First-principles data

Ag4Au (I4/mmm, tetragonal) by PBEsol -> theoretical band gap 0.00 eV
Ni4Co (R-3m, rhombohedral), +2.4% uniaxial strain along [0001] by PBEsol -> theoretical band gap 0.00 eV
AgBC4N4 (P-43m, cubic), at 6 GPa by WC -> theoretical band gap 4.13 eV
C10H12N2 (P2_1/c, monoclinic), at 1 GPa by HSE06+D3(BJ) -> theoretical band gap 4.93 eV
C8H7BrO2 (P-1) by TPSSh -> theoretical band gap 3.17 eV
Sn2Sc2Mg (P4/mbm, tetragonal), on the lattice of MgSc2Ge2 by optPBE-vdW -> theoretical band gap 0.00 eV
Y4C3 (I-43d, cubic) by LDA -> theoretical band gap 0.46 eV
Hf3ZrSi3Ge (Pm, monoclinic) by PBEsol -> theoretical band gap 0.00 eV